DFT results

Formula & Space group & System & Theory & Result \\
\hline
ordered Mg₀.₅Hg₀.₅S & P4̄m2, No. 115 & - & r2SCAN meta-GGA & lattice thermal conductivity along the a axis at 300 K from the Boltzmann transport equation with r2SCAN 3.03 W/(m K); b-axis lattice thermal conductivity at 300 K from the Boltzmann transport equation with r2SCAN 3.03 W/(m K); r2SCAN BTE lattice thermal conductivity along c at 300 K 1.35 W/(m K); r2SCAN BTE mean free path Λ_50 at 50% thermal conductivity accumulation at 300 K 9.8 nm; κ_L (avg., isotopically pure, 300 K, r2SCAN-BTE) 2.51 W/(m K); fractional four-phonon contribution to the inverse lifetime of heat-carrying phonons at 300 K from Boltzmann transport theory at the r2SCAN level 31.0 % \\
ZrAsTe & Immm, No. 71 & (011) face & r2SCAN+D4 & surface energy γ 0.47 J/m^2 \\